[LDA on r2SCAN+rVV10 geometries] Pca2_1 Hf0.5Zr0.5O2(111) ferroelectric capacitor with Pt(111) electrodes under short-circuit boundary conditions, 6 cation planes thick, ordered alloy, fcc Pt strained to fit the film, abrupt single-domain model, polarization counted from cubic fluorite, with 1 O removed for each outermost cation at its top interface, polarized toward the top interface (remark: not checked against measurements; an electrode reconstructed; the film became polar in the plane at an interface; an electrode reconstructed in the reference capacitor; includes any change in the interface's reconstruction): reduction energy of the stoichiometric interface (relative to O2 at 0 K, uncorrected) = 3.73 eV per O removed
[LDA on r2SCAN+rVV10 geometries] MFM capacitor at V = 0 (film: Pca21 HfO2 (001), both electrodes: TiN (111) with Ti termination), 8 cation planes thick, rock-salt TiN strained to fit the film, abrupt single-domain model, polarization counted from cubic fluorite, with 1 O removed for each outermost cation at its top interface, polarized away from the top interface (remark: not checked against measurements; an energy is sensitive to spin; includes any change in the interface's reconstruction): reduction energy of the stoichiometric interface (relative to O2 at 0 K, uncorrected) = 5.90 eV per O removed
[spin-polarized r2SCAN+rVV10 on geometries relaxed without spin] MFM capacitor at V = 0 (film: Pca21 ZrO2 (001), both electrodes: TiN (111) with Ti termination), 8 cation planes thick, rock-salt TiN strained to fit the film, abrupt single-domain model, polarization counted from cubic fluorite, with 1/2 O removed for each outermost cation at its top interface, polarized toward the top interface (remark: not checked against measurements; includes any change in the interface's reconstruction): reduction energy of the stoichiometric interface (relative to O2 at 0 K, uncorrected) = 5.47 eV per O removed
[PBEsol with a finer k-mesh on r2SCAN+rVV10 geometries] shorted FeCAP made of (111)-oriented Pca21 HfO2 and Ru(0001) electrodes, 6 cation planes thick, hcp Ru strained to fit the film, abrupt single-domain model, polarization counted from cubic fluorite, with 1/2 O removed for each outermost cation at its top interface, polarized toward the top interface (remark: not checked against measurements; includes any change in the interface's reconstruction): reduction energy of the stoichiometric interface (relative to O2 at 0 K, uncorrected) = 3.56 eV per O removed